Computed values

formula  system  functional  remark  result
otherwise H-terminated Si(001)-(2×1)  reaction SiH3Cl(g) → SiH2Cl* + H* (dissociative adsorption; SiH2Cl goes to the Ge atom and H to the Si atom) at the two atoms of one dimer (bare Si and bare Ge), 2.36 nm² cell  RPBE//r2SCAN+rVV10  r2SCAN+rVV10 missed its lab check on barriers  activation barrier (from the adsorbed state) 0.28 eV; transition-state energy (relative to the separated reactants) 0.29 eV; reverse barrier 1.73 eV
gas-phase formation of PtHF₅ and Al(CH₃)₂F from PtF₆ and AlH(CH₃)₂ via ligand exchange  -  ωB97X-D3(BJ)  -  Pt-F distance (reacting bond in the first reactant) 1.82 Å; Pt-F Mayer bond order (reacting bond in the first reactant) 0.93; Hirshfeld charge on the Pt in the first reactant 1.05 e; Al-H distance (reacting bond in the second reactant) 1.59 Å; Al-H Mayer bond order (reacting bond in the second reactant) 0.94; Hirshfeld charge on the Al in the second reactant 0.55 e
reaction H2O* + O* → 2 OH* on Si-terminated C54-TiSi2(111)  -  harmonic transition-state theory on RPBE//rev-vdW-DF2  -  log10 of the forward rate constant in s⁻¹ (200 °C, per site at unit coverages) 11.3; log10 of the forward rate constant in s⁻¹ (300 °C, per site at unit coverages) 11.3; log10 of the forward rate constant in s⁻¹ (400 °C, per site at unit coverages) 11.4; log10 of the backward rate constant in s⁻¹ (300 °C, per site at unit coverages) 10.5
C–N bond cleavage in chemisorbed CN, leaving C and N adatoms on Ru(101̄1)  -  harmonic transition-state theory on RPBE//rev-vdW-DF2  -  log10 of the forward rate constant in s⁻¹ (200 °C) 0.0; log10 of the forward rate constant in s⁻¹ (300 °C) 2.3; log10 of the forward rate constant in s⁻¹ (400 °C) 3.9; log10 of the backward rate constant in s⁻¹ (300 °C, per site at unit coverages) -4.9
bare tetragonal W2N(001), of the β-Mo2N type  surface W atom (bonded to 3 N; 2.2 Å below the surface's top heavy atom; one of 16 alike)  r2SCAN ΔSCF on r2SCAN+rVV10 geometries  its lab check passed, but had no case like this; the surface is metastable, as it has a lower form  core-level W 4f7/2 binding-energy shift (relative to the substrate's own line) -0.17 eV; initial-state part of the W 4f7/2 shift (relative to the substrate's own line) -0.17 eV; final-state (screening) part of the W 4f7/2 shift (relative to the substrate's own line) 0.00 eV
electron-impact ion-pair formation from gas-phase AsF₂Br giving AsF₂⁺ and Br⁻  -  PBE0-D3(BJ)//ωB97X-D3(BJ)  not checked against measurements  thermochemical threshold energy at 0 K 8.78 eV
β-silicon nitride  Sb_Si, charge 0, spin 1/2, about Cs symmetry, nucleus: Si with 4 N at 1.70 to 1.73 Å, 3.23 Å from the atom with the most spin  HSE  this charge is never the stable one; the isotropic part lacks core polarization  principal ²⁹Si hyperfine value (smallest in size) -8.87 MHz; principal ²⁹Si hyperfine value (middle in size) -8.93 MHz; principal ²⁹Si hyperfine value (largest in size) -12.2 MHz
the gas-phase dissociative electron attachment e⁻ + IrMeCl3 → IrCl3 + CH3⁻  -  B2GP-PLYP-D3(BJ)//ωB97X-D3(BJ)  not checked against measurements  thermochemical threshold energy at 0 K 2.39 eV
W(110) with 3.5 Cl per nm² on its terrace  etch step *WCl3 + *Cl → WCl4(g) (the W is an adatom, and takes Cl from the terrace), 1.13 nm² cell  rev-vdW-DF2//r2SCAN+rVV10  not checked against measurements; a structure isn't fully relaxed; the open-shell product is less sure  desorption energy of the gaseous product 5.45 eV
a free-standing (110) film of 8 cation layers cut from polar orthorhombic (Pca21) Hf0.5Zr0.5O2  polar axis c, Hf and Zr in alternate planes, with 1 H2O taken up on each face per 37 Å² cell  one-shot HSE06 on r2SCAN+rVV10 orbitals and geometries  this method missed its lab check; sensitive to the arrangement of H; the k-mesh can miss a band edge  ionisation energy (from the bulk band edge, mean of both faces) 7.19 eV
gas-phase reaction Al(EtCp)(CH3)2 → Al(CH3)2 + EtCp  -  r2SCAN-D4//PBE0-D3(BJ)  not checked against measurements  reaction enthalpy at 298 K 308.3 kJ/mol
a free-standing (010) film of 6 cation layers cut from antipolar orthorhombic (Pbca) HfO2  indexed on a 10.0 × 5.2 × 5.0 Å cell, with 5 H2O taken up on each face per 50 Å² cell  r2SCAN on r2SCAN+rVV10 geometries  not checked against measurements  energy relative to the bulk monoclinic (P21/c) phase and free H2O at 0 K -34.1 meV per cation; energy of the crystal that it was cut from relative to the bulk monoclinic (P21/c) phase 44.1 meV per cation